Task: estimate the DFT (PBE) result for In2GaS3 (space group Immm).
Answer: average DOS within approximately ±0.2 eV of the Fermi level 0.316 states/eV per atom

Q: What does GFN1-xTB (tight binding) give for rhombohedral ordered Sn0.1Si0.4Ge0.5 (space group No. 160) (+2% (11-20) biaxial strain) (remark: doubtful: the k-mesh, or the interpolation on it, may be too coarse)?
A: The average DOS within approximately ±0.2 eV of the Fermi level is 0.072 states/eV per atom.

Task: estimate the DFT (PBE) result for orthorhombic CoCu3 (space group No. 65) (-1.5% (001) biaxial strain) (remark: doubtful: the average over energy may be far from the value at the Fermi level itself, and can even change the other way).
Answer: average DOS within approximately ±0.2 eV of the Fermi level 0.699 states/eV per atom and spin polarization ratio near the Fermi energy -50.58 %

Task: estimate the DFT (PBE) result for orthorhombic ordered Sn0.5Ge0.5 (space group No. 69) (+3% (001) biaxial strain).
Answer: average DOS within approximately ±0.2 eV of the Fermi level 0.465 states/eV per atom, Fermi velocity averaged over the Fermi surface 8.380 10⁵ m/s, strain energy E_s 13.54 meV per atom and ⟨σ_∥⟩ (tension positive) 2.164 GPa

Task: estimate the DFT (PBE) result for an isolated sheet of Ti2Pt2S4Te3Se (with the lattice vectors of Sn2Pt2S4Te3Se) (remark: doubtful).
Answer: average DOS within approximately ±0.2 eV of the Fermi level 0.271 states/eV per atom

Task: estimate the DFT (PBE) result for orthorhombic TiNbSi2 (space group No. 71) (uniaxial strain ε = -3.6% along [010]).
Answer: average DOS within approximately ±0.2 eV of the Fermi level 0.551 states/eV per atom and Fermi velocity averaged over the Fermi surface 5.149 10⁵ m/s

Task: estimate the DFT (r2SCAN) result for trigonal WHfS3Se (space group No. 156).
Answer: average DOS within approximately ±0.2 eV of the Fermi level 0.092 states/eV per atom

Task: estimate the vdW-DF result for trigonal TiSn2S3Se3 (space group No. 156) ((0001) in-plane biaxial strain of -2.4%, no out-of-plane cell relaxation).
Answer: average DOS within approximately ±0.2 eV of the Fermi level 0.092 states/eV per atom, strain energy E_s 12.20 meV per atom and ⟨σ_∥⟩ (tension positive) -3.288 GPa

Task: estimate the DFT (PBEsol) result for cubic TiPdZn2 (space group No. 225).
Answer: average DOS within approximately ±0.2 eV of the Fermi level 0.502 states/eV per atom and Fermi velocity averaged over the Fermi surface 3.147 10⁵ m/s

Task: estimate the WC result for hexagonal LaOs3Sn2 (space group No. 191).
Answer: average DOS within approximately ±0.2 eV of the Fermi level 1.176 states/eV per atom

Task: estimate the DFT (PBEsol) result for tetragonal Ge2SiC (space group No. 115) (-1% (001) biaxial strain).
Answer: average DOS within approximately ±0.2 eV of the Fermi level 0.080 states/eV per atom, strain energy E_s 2.486 meV per atom and ⟨σ_∥⟩ (tension positive) -2.191 GPa

Q: What does revTPSS give for trigonal WMoB (space group No. 156)?
A: The average DOS within approximately ±0.2 eV of the Fermi level is 0.400 states/eV per atom and the Fermi velocity averaged over the Fermi surface is 5.831 10⁵ m/s.

Q: What does DFT (PBEsol) give for hexagonal Re3Mn3Pt2 (space group No. 187) (remark: doubtful)?
A: The average DOS within approximately ±0.2 eV of the Fermi level is 0.420 states/eV per atom.

Q: What does PW91+SOC give for tetragonal Na2BaNI (space group No. 123)?
A: The average DOS within approximately ±0.2 eV of the Fermi level is 0.313 states/eV per atom.

Q: What does PBE+D3(BJ) give for hexagonal ReSTe (space group No. 187)?
A: The average DOS within approximately ±0.2 eV of the Fermi level is 0.848 states/eV per atom, the modulus of rigidity (Hill average) is 22.76 GPa, the Hill Young's modulus E_H is 59.13 GPa, the elastic stiffness c11 is 94.14 GPa, the elastic stiffness c12 is 63.11 GPa and the elastic stiffness c13 is 19.61 GPa.

Task: estimate the optB88-vdW result for orthorhombic Ag3Cu2NiSn2 (space group No. 38) (-1.5% (010) biaxial strain).
Answer: average DOS within approximately ±0.2 eV of the Fermi level 0.422 states/eV per atom, strain energy E_s 2.531 meV per atom and ⟨σ_∥⟩ (tension positive) -1.571 GPa

Task: estimate the DFT (r2SCAN) result for TaNbN2 (space group P-3m1).
Answer: average DOS within approximately ±0.2 eV of the Fermi level 0.173 states/eV per atom

Task: estimate the vdW-DF-cx result for full-Heusler Co2FeAl (uniaxial strain ε = +1.5% along [001]) (remark: doubtful).
Answer: average DOS within approximately ±0.2 eV of the Fermi level 0.278 states/eV per atom and spin polarization ratio near the Fermi energy 59.46 %

Q: What does DFT (PBE) give for orthorhombic CoAuGeSi (space group No. 31) (-1.2% (010) biaxial strain)?
A: The average DOS within approximately ±0.2 eV of the Fermi level is 0.374 states/eV per atom.

Q: What does DFT-LDA give for Ti2PBr (space group P-6m2) (+2% biaxial strain in the (0001) plane)?
A: The average DOS within approximately ±0.2 eV of the Fermi level is 0.824 states/eV per atom and the Fermi velocity averaged over the Fermi surface is 1.948 10⁵ m/s.

Task: estimate the WC result for hexagonal TaMoAs2Cl2 (space group No. 187) (with the lattice vectors of TaMoP2Cl2).
Answer: average DOS within approximately ±0.2 eV of the Fermi level 0.591 states/eV per atom

Task: estimate the DFT (r2SCAN) result for CaCu5-type YCu5 ((0001) in-plane biaxial strain of -1.5%, no out-of-plane cell relaxation) (remark: doubtful: the average over energy may be far from the value at the Fermi level itself, and can even change the other way).
Answer: average DOS within approximately ±0.2 eV of the Fermi level 0.506 states/eV per atom

Task: estimate the DFT (r2SCAN) result for cubic NbPtSi (space group No. 216).
Answer: average DOS within approximately ±0.2 eV of the Fermi level 1.301 states/eV per atom and Fermi velocity averaged over the Fermi surface 2.345 10⁵ m/s

Task: estimate the rSCAN result for hexagonal NbB2 (at a pressure of 5 GPa).
Answer: average DOS within approximately ±0.2 eV of the Fermi level 0.321 states/eV per atom and Fermi velocity averaged over the Fermi surface 8.682 10⁵ m/s